Simulation summary

Calculations on substitutional Ca on the Y site (CaY) (next to 1 Sc, 8 Y and 4 Zn) in ZnScY2 (space group No. 99) (1 in 16) with HSE06 yield an energy of substitution of 0.45 eV.

Calculations on substitutional N on the O site (NO) in ScOF (space group No. 62) (1 in 16) with r2SCAN+rVV10 yield an energy of substitution of 5.96 eV.

With r2SCAN, we obtain for substitutional Ag on the Au site (AgAu) in AuPt3 (space group No. 65) (1 in 8) a lattice constant a of 5.621 angstrom, a unit-cell edge length b of 8.033 angstrom, a cell parameter along the c axis of 2.799 angstrom, an average distance from the dopant site to its 12 nearest neighbors of 2.810 angstrom and a relative change in volume per atom of -0.138 %.

With r2SCAN, we obtain for Y2NBi(1 0 0) (space group No. 129) (9.0 Å film) an EA of 2.82 eV.

Calculations on L21 InCu2Mn(1 1 0) (8.6 Å film) with r2SCAN+rVV10 yield a magnetization M of 1.06 Bohr magnetons per atom.

Calculations on a neutral Te vacancy (VTe) in ZnK2Te2 (space group No. 15) (30-atom cell, from the pure elements) with r2SCAN yield a formation enthalpy of 3.04 eV.

Calculations on PdRbCsSe2 (space group No. 44) with PBEsol yield a formation energy from the elements of -0.90 eV/atom.

With r2SCAN, we obtain for a neutral O vacancy in BaOsFeO6 (space group P312) (27-atom cell) (remark: doubtful: the cells may be in different spin or electronic states, so their differences needn't come from the stated change) a mean density of states in a window of roughly ±0.4 eV centred on E_F of 0.270 states/eV per atom, a spin polarisation in the vicinity of the Fermi level of -25.08 % and a net spin magnetic moment per cell of 12 μB.

Calculations on Ba2As(1 1 0) (space group No. 225) (13.6 Å film) with r2SCAN yield a mean density of states in a window of roughly ±0.2 eV centred on E_F of 0.719 states/eV per atom.

Calculations on the (11-20) surface of SrAgIn2 (space group R-3m) (9.3 Å film) with r2SCAN yield a mean density of states in a window of roughly ±0.2 eV centred on E_F of 0.488 states/eV per atom.

Calculations on substitutional Si on the Ga site (SiGa) (site 2 of 5) in Ga5InN5As (space group No. 8) (1 in 15) with r2SCAN+D3(BJ)+SOC yield a mean density of states in a window of roughly ±0.4 eV centred on E_F of 0.066 states/eV per atom.

With PET-OMAD-S (machine-learned potential), we obtain for the (010) surface of Cs2Al2P2S (space group C2/m) (7.9 Å film) a surface energy of 0.45 J/m².

Calculations on CmCl3 (space group P63/m) with HSE06 yield a highest spin magnetic moment among all atomic sites of 6.783 μB.

With mBJ, we obtain for Y substituting for Zr (site 1 of 2) in HfZr3O8 (space group P-4m2) (8.33% Y) a net spin magnetic moment per cell of 1 μB and a highest spin magnetic moment among all atomic sites of 0.091 μB.

With PBEsol, we obtain for HNiOCl (space group No. 8) a lattice constant a of 5.623 angstrom, a unit-cell edge length b of 3.247 angstrom and a cell parameter along the c axis of 5.823 angstrom.

Calculations on TiBaSe3(11-20) (space group No. 156) (4.5 Å film) with PET-OMat-S (machine-learned potential) yield a surface energy of -0.09 J/m².